First-principles data

In the lab, NaF (Fm-3m) shows a bulk modulus of 48.3 GPa (adiabatic).
Task: estimate the MACE-MPA-0 (machine-learned potential) result for villiaumite (NaF).
Answer: compression modulus 38 GPa

Task: estimate the GFN1-xTB (tight binding) result for Ge7Si5 (No. 146).
Answer: compression modulus 75 GPa

Q: What does PET-OMat-S (machine-learned potential) give for the Mg-Cu-Ag compound Mg2CuAg3 (No. 166)?
A: The compression modulus is 71 GPa.

Task: estimate the SevenNet-0 (machine-learned potential) result for ordered Sc0.6Ga0.4N (No. 12).
Answer: compression modulus 208 GPa

Q: What does MACE-MPA-0 (machine-learned potential) give for the lithium zirconium lead oxide Li4ZrPbO6 (No. 5)?
A: The compression modulus is 86 GPa.

Q: What does PET-OMat-S (machine-learned potential) give for the indium gallium aluminum nitride InGaAlN3 (No. 4)?
A: The compression modulus is 157 GPa.

Q: What does MACE-MPA-0 (machine-learned potential) give for MoGeSi (Cmmm)?
A: The compression modulus is 185 GPa.

Task: estimate the MACE-MPA-0 (machine-learned potential) result for the Co-Cu compound Co3Cu2 (No. 71).
Answer: compression modulus 168 GPa

Task: estimate the SevenNet-l3i5 (machine-learned potential) result for PdNiGeSi (No. 31).
Answer: compression modulus 145 GPa

Q: What does SevenNet-l3i5 (machine-learned potential) give for the indium aluminum oxide InAlO3 (No. 161)?
A: The compression modulus is 167 GPa.

Task: estimate the DFT-PBEsol result for the Co-Ir-Al compound Co2IrAl3 (No. 164).
Answer: compression modulus 210 GPa

Q: What does EAM (force field) give for the Co-Ni-Cu compound CoNi4Cu (No. 8)?
A: The compression modulus is 158 GPa.

Task: estimate the MACE-MPA-0 (machine-learned potential) result for ordered Si1.5Ge0.5C (No. 119) (remark: doubtful: it relaxed to a cell whose proportions differ from the given one's by over 8%).
Answer: compression modulus 144 GPa

Experiment gives Fe0.8Ni0.2 (alloy, ε (hcp), P63/mmc) a bulk modulus of 171.8 GPa (high-pressure phase, extrapolated to zero pressure, diamond-anvil XRD).
Task: estimate the MEAM (force field) result for the Fe-Ni compound Fe4Ni (No. 12).
Answer: compression modulus 175 GPa

In the lab, Se (P3121) shows a bulk modulus of 7.9 GPa (298 K, isothermal, crystalline).
Q: What does r²SCAN+rVV10 give for Se (No. 5)?
A: The compression modulus is 21 GPa.

Q: What does PET-OMAD-S (machine-learned potential) give for the Li-Ag-Sn compound Li3Ag3Sn2 (No. 47)?
A: The compression modulus is 43 GPa.